Compound & Space group & System & Method & Remark & Result \\
\hline
rhombohedral Cu$_2$ZnO$_4$ & R3m, #160 & neutral oxygen vacancy (V$_\text{O}$) (site 2 of 4), 28-atom simulation cell, with respect to the elemental phases & MACE-MPA-0 (machine-learned potential) & - & formation energy 0.46 eV \\
monoclinic TiCr$_2$Te$_5$S & Cm, #8 & - & hybrid DFT (HSE06) & - & calculated band gap 0.00 eV \\
hexagonal SnMoTe$_4$ & P$\bar{6}$m2, #187 & neutral antisite tellurium on the tin sublattice (Te$_\text{Sn}$), 24-atom supercell & DFT (LDA) & - & density of states within about 0.4 eV of the Fermi level 0.372 states/eV per atom \\
ScPdIn$_2$ & - & (001) film, film thickness ~11 Å, plane indexed on the ordered lattice, Sn replacing the outermost In atoms & hybrid DFT (HSE06) & - & density of states within about 0.2 eV of the Fermi level 0.627 states/eV per atom \\
RuIr4 & R-3m & - & DFT (PBEsol) & - & density of states within about 0.2 eV of the Fermi level 0.893 states/eV per atom; shear modulus (Hill average) 244.4 GPa; Young's modulus (Hill average) 604.0 GPa; elastic constant C11 738.6 GPa; elastic constant C12 220.7 GPa; elastic constant C13 188.2 GPa \\
Cs2NiCl5 & I4mm & (100) surface, 18.0 Å film & DFT (r2SCAN) & - & magnetic moment 0.12 μB/atom \\
tetragonal Sc$_2$MnS$_4$ & I4$_1$/amd, #141 & yttrium on the scandium site (Y$_\text{Sc}$), on 1 of 8 sublattice sites & SevenNet-l3i5 (machine-learned potential) & not the ground state & substitution energy -0.29 eV \\
SrCaAu2Sn2 & P-3m1 & - & DFT (PBEsol) & - & bulk modulus 57 GPa \\
tetragonal Ti$_3$Te$_2$ & I4/mmm, #139 & neutral tellurium vacancy (V$_\text{Te}$), 45-atom supercell & mBEEF & - & density of states within about 0.4 eV of the Fermi level 0.840 states/eV per atom \\
BaH4O2Br2 & C2/c & (001) surface, 11.4 Å film & hybrid DFT (HSE06) & - & ionization potential 7.21 eV \\
orthorhombic CrFe$_2$AlB$_4$ & Pmmm, #47 & - & DFT (r2SCAN) & - & density of states within about 0.4 eV of the Fermi level 0.345 states/eV per atom; spin polarisation near the Fermi level 14.07 %; largest spin moment on one atom 1.546 μB \\
tetragonal RaPo$_3$ & P4/mbm, #127 & (100) slab, 4.1 Å thick film & hybrid DFT (HSE06) & - & ionization potential 4.50 eV \\